First-principles data

## monoclinic HfO2, magnesium-for-hafnium substitution next to a niobium-for-hafnium substitution (Mg_Hf–Nb_Hf), charge 0, spin 1/2, about C1 symmetry, nucleus: Nb with 7 O at 1.84 to 2.31 Å, part of the defect, 4.24 Å from the atom with the most spin
DD-PBE0 on HSE06 geometries results
remark: this charge is never the stable one
net unpaired spin inside the atomic Voronoi polyhedron: 0.000 electrons

## wurtzite AlN, hafnium-for-aluminum substitution next to a scandium-for-aluminum substitution (Hf_Al–Sc_Al), charge 0, spin 1/2, about C1 symmetry, nucleus: Al with 4 N at 1.84 to 1.91 Å, 3.14 Å from the atom with the most spin
HSE results
remark: the isotropic part lacks core polarization
principal ²⁷Al hyperfine coupling of smallest magnitude: 15.7 MHz
principal ²⁷Al hyperfine coupling of second-largest magnitude: 16.2 MHz
largest-magnitude principal value of the ²⁷Al hyperfine tensor: 18.4 MHz

## reaction Ni(dmap)2* → Ni(CH3N(CH3)CH2C(CH3)O)(dmap)* + H* on Al-terminated NiAl(100), dmap: 1-dimethylamino-2-propoxide
harmonic transition-state theory on RPBE//rev-vdW-DF2 results
remark: close to its periodic image, so may depend on the cell's size; the barrier may be too low, as DFT didn't follow the whole path
300 °C reverse rate constant per site at unit coverages, log10(k/s⁻¹): 4.6

## β-phase Si3N4(0001) with 6.0 Si-H and 6.0 NH per square nanometre, etch step (*N)2(*NH)SiH + H2O(g) → (*N)(*NH)SiH(OH) + *NH (H2O breaking the Si-N back bond (to *N)), simulation box with 1.50 nm² in-plane area
transition-state theory on r²SCAN+rVV10 results
remark: this method missed its lab check on barriers
log10(r/s⁻¹) for barrier crossing per vacant site from the gas at 1 Torr and 25 °C: -15.7
log10(r/s⁻¹) for barrier crossing per vacant site from the gas at 1 Torr and 250 °C: -8.2
log10(r/s⁻¹) for barrier crossing per vacant site from the gas at 1 Torr and 600 °C: -4.1
base-10 logarithm of the first-order rate constant in s⁻¹ for reaction of the adsorbed reactant at 25 °C: -11.6
base-10 logarithm of the first-order rate constant in s⁻¹ for reaction of the adsorbed reactant at 250 °C: -1.6
base-10 logarithm of the first-order rate constant in s⁻¹ for reaction of the adsorbed reactant at 600 °C: 3.7

## amorphous InGaO_x (In/Ga = 2/1), O atom (neighbours Ga at 2.11 Å (which has 6 O), In at 2.12 Å (5 O), In at 2.18 Å (5 O), In at 2.31 Å (4 O); 3.44 Å from the defect) at an O vacancy holding one H (charge -1; as H on metal; the missing O was bonded to 2 In and 1 Ga; nearest metals In at 1.6 Å, Ga at 1.8 Å, In at 2.2 Å, In at 3.5 Å and In at 3.5 Å)
HSE06 on r²SCAN geometries results
remark: such values missed their lab check; a learned potential made the glass; it may ionize in a larger cell; metals trap two of the electrons, and in HSE06 such forms are almost never as stable as charge +1
C_Q(¹⁷O): -2.58 MHz
electric field gradient asymmetry parameter: 0.86

## alpha-cristobalite SiO2 (101) surface, single silanol coverage 4.9 /nm², reaction O-Mn(iPr-amd)* + N2H4 → O-Mn(NHNH2)* + HiPr-amd (co-reactant's ligand exchange; following O-H* + Mn(iPr-amd)2 → O-Mn(iPr-amd)* + HiPr-amd; the grafted Mn is bonded to one O and one OH of the surface; iPr-amd = N,N'-diisopropylacetamidinato), slab model with a 1.63 nm² lateral cell
RPBE//r²SCAN+rVV10 results
remark: not checked against measurements
reactant adsorption energy (negative if bound): -0.56 eV
reaction energy from separated reactants to separated products: 0.08 eV
reaction energy excluding product desorption (separated reactants to adsorbed products): -0.27 eV
desorption energy of the gaseous product: 0.35 eV

## near-interface V_Ga at SiO2/GaN(1-100), 3.4 Å deep in GaN, measured from interface 2, 4-fold coordinated by N
HISS results
remark: one site in one model; a broken-symmetry spin state; the same calculation in HSE06 missed its lab check
effective correlation energy U_eff at charge state 0: 0.38 eV

## amorphous GaZnO_x (Ga/Zn = 1/1), O atom (neighbours Ga at 1.87 Å (which has 4 O), Ga at 1.89 Å (4 O), Ga at 1.91 Å (3 O); 2.98 Å from the defect) at an O vacancy (charge 0; the missing O was bonded to 1 Ga and 2 Zn; nearest metals Ga at 1.4 Å, Zn at 1.5 Å, Zn at 1.8 Å, Ga at 3.3 Å and Ga at 3.4 Å)
LAK with a full core hole on r²SCAN geometries results
remark: such values missed their lab check; a learned potential made the glass
O K-edge XAS onset shift vs. the same atom in the defect-free structure: -0.64 eV
O K-edge NEXAFS centroid shift referenced to the same atom without the defect: 0.03 eV

## anion-substituted WZ AlN ([As] = 2.08% of anions), relaxed lattice, Al48N47As simulation cell
GGA-PBEsol results
remark: the same calculation in r2SCAN+rVV10 missed its lab check
thickness coupling coefficient kt²: 7.6 %

## gas-phase ion-pair formation e⁻ + Ni(CO)2(CNMe) → Ni(CO)(CNMe)⁻ + CO⁺ + e⁻, CNMe: methyl isocyanide
CCSD(T)//ωB97X-D3(BJ) results
remark: not checked against measurements; some of this molecule's thresholds have a large triples correction; spin-contaminated
0 K thermochemical limit for the reaction: 15.22 eV

## zinc-blende InP, oxygen-for-phosphorus substitution next to a tin-for-indium substitution (O_P–Sn_In), charge 0, C3v symmetry, local vibrational mode: the highest of 2, 2-fold degenerate
RPBE at r²SCAN's lattice results
harmonic vibrational frequency (64-site supercell, single k-point): 401 cm-1

## bare Ge(100), with buckled dimers (p(2×2)), band of the skeletal bend at N bonded to two C, Ge and Hf (mixed with the Ge-N stretch of N bonded to two C, Ge and Hf; skeletal bend at Hf bonded to two Ge and three N; one mode per cell) at the reacting site after the step Hf(NMe2)4 → Hf(NMe2)3* + NMe2*, 1.3 nm² cell
r²SCAN+rVV10 results
remark: the product may have lower forms
harmonic frequency: 460 cm-1
harmonic vibrational frequency upon H-to-D isotopic substitution: 407 cm-1

## HfC in Fm-3m, Si migration by the interstitial mechanism
PBEsol on r²SCAN geometries results
remark: not checked against measurements
activation energy for migration in three dimensions: 2.35 eV
solution energy at the highest saddle point, relative to bulk Si: 7.92 eV

## SiC in P63mc, hexagonal, molybdenum on the silicon sublattice at a threading edge dislocation with b = 1/3⟨11-20⟩, 4H form, slip vector 1/3⟨11-20⟩ on (1-100), line sense along [0001], best core structure found by energy, defect repeat distance along the line 10.1 Å
HSE06 on r²SCAN geometries results
remark: the same calculation in r2SCAN missed its lab check in Si; may not be converged with the cell's size; a better reconstructed core would probably bind less
defect–dislocation interaction energy, attraction counted as positive, Fermi energy 0.97 eV above the valence band edge: 3.50 eV
defect–dislocation interaction energy, attraction counted as positive, Fermi energy 1.89 eV above the valence band edge: 4.01 eV

## zinc-blende GaAs in F-43m, cubic, iron interstitial defect (Fe_i), total magnetic moment 4 μB for q = +2 and 3 μB for q = +1, metastable configuration at q = +2
DD-r²SCAN results
remark: one charge would lose its carrier to a band; such values missed their lab check
reorganisation energy λ for q = +2, starting at the q = +1 equilibrium geometry: 0.11 eV
HR factor, q = +2, starting at the q = +1 geometry: 8.4
effective vibrational energy ħΩ of the charge +2 state along the +2/+1 configuration coordinate: 12 meV
reorganisation energy λ for q = +1, starting at the q = +2 equilibrium geometry: 0.14 eV
HR factor, q = +1, starting at the q = +2 geometry: 9.7
effective vibrational energy ħΩ of the charge +1 state along the +2/+1 configuration coordinate: 13 meV

## anatase TiO2(001) surface hydroxylated with 4.7 singly coordinated (terminal) OH per nm², reaction O-Ti(OiPr)3* → O-Ti(OH)(OiPr)2* + MeCH=CH2 (alkene elimination; following O-H* + Ti(OiPr)4 → O-Ti(OiPr)3* + iPrOH; the grafted Ti is bonded to one O and one OH of the surface), slab model with a 1.28 nm² lateral cell
transition-state theory on ωB97M-V//r²SCAN+rVV10 results
remark: not checked against measurements; the forward barrier counts from a state in which a bond has already changed
log k (base 10, s⁻¹) relative to an intermediate as the starting state, T = 100 °C: -12.9
log k (base 10, s⁻¹) relative to an intermediate as the starting state, T = 200 °C: -7.4
log k (base 10, s⁻¹) relative to an intermediate as the starting state, T = 300 °C: -3.7
log k (base 10, s⁻¹) relative to an intermediate as the starting state, T = 400 °C: -1.2

## gas-phase TS for protolytic formation of ReF5I from ReF6 and HI with release of HF, reaction path with spin multiplicity 2
ωB97X-D3(BJ) results
imaginary frequency ν‡ (absolute value): 972 cm-1
Hirshfeld group charge Q of the atoms originating from the first reactant: -0.23 e
Nα − Nβ on the first reactant fragment: 1.02

## the reaction CH3CHCHC* → CH2CHCHC* + H* on Mo/Si-terminated tetragonal MoSi2(110)
r²SCAN+rVV10//rev-vdW-DF2 results
remark: not checked against measurements
surface reaction energy ΔE, each adsorbate in its own cell: 0.41 eV

## Co adatom on freestanding monolayer 1T-SnS2
dielectric-dependent range-separated hybrid r²SCAN results
remark: the adatom has sunk in, nearly as a split interstitial; such values missed their lab check
trap level Et − Ev (+/0): 2.27 eV
donor ionization energy (+/0): 1.31 eV
(+1/0) transition level referenced to vacuum: -5.75 eV

## diamond cubic Si in Fd-3m, cubic, aluminum on a lattice site next to tellurium on a lattice site (Al_Si–Te_Si), lowest-energy configuration for each charge state
HSE results
ΔEf (q = 0) at a hydrostatic volume change ΔV/V0 = -1.5%: 146 meV
ΔEf (q = 0) at a hydrostatic volume change ΔV/V0 = +1.5%: -145 meV
E_form(ε = -1%) − E_form(ε = 0), uniaxial σ ∥ [110], q = 0, lowest-energy orientation: 33 meV
E_form(ε = +1%) − E_form(ε = 0), uniaxial σ ∥ [110], q = 0, lowest-energy orientation: -94 meV

## β-Ga2O3, sulfur-for-oxygen substitution next to a zinc-for-gallium substitution (S_O–Zn_Ga), lowest-energy configuration for each charge state
DD-r²SCAN results
remark: not checked against measurements
relaxation volume in charge state -1 with the Fermi level at the valence band maximum: 13.1 Å³
relaxation volume in charge state -1 with the Fermi level at the conduction band minimum: 6.0 Å³
biaxial strain coefficient of the formation energy ((001) plane, tensile strain positive) in charge state -1, Fermi energy at the valence-band maximum: -188 meV/%
formation energy change per unit tensile strain under [100] uniaxial stress, q = -1, EF at the valence band maximum: -20 meV/%

## clean (110)-oriented InAs surface, surface In atom (bonded to 3 As, and to N of the adsorbate; level with the adsorbate-free surface's top heavy atom) beside the adsorbed product of the step SiH3(NiPr2) → SiH3* + NiPr2*, surface concentration Γ = 0.64 nm⁻²
PBEsol ΔSCF on r²SCAN+rVV10 geometries results
remark: its lab check passed, but had no case like this; its calibration, in a metal, may not carry over; the product may have lower forms
In 3d5/2 core-level binding energy (CLBE, from the surface's pre-adsorption vacuum level, aligned to one measured peak): 448.70 eV

## gaseous V(SH)4, name: tetrakis(sulfanyl)vanadium
G0W0@ωB97X-D3(BJ)//ωB97X-D3(BJ) results
remark: not checked against measurements
binding energy of occupied level 13 counted down from the HOMO, degenerate levels counted once: 14.4 eV
binding energy of occupied level 14 counted down from the HOMO, degenerate levels counted once: 22.2 eV
binding energy of occupied level 15 counted down from the HOMO, degenerate levels counted once: 22.7 eV

## a-La2O3, reaction La-O + NH3 → La-NH2 + H-O of one molecule with one La-O bond, representative La–O bond of 2.46 Å, attacked La 7-coordinated by O, leaving O bonded to 4 La at 104°, 106° and 135° to the bond, pristine glass before the molecule arrives
r²SCAN+rVV10 results
remark: a learned potential made the glass
Bader atomic charge Q of the attacked lanthanum centre: 2.08 e
Bader charge of the leaving oxygen: -1.40 e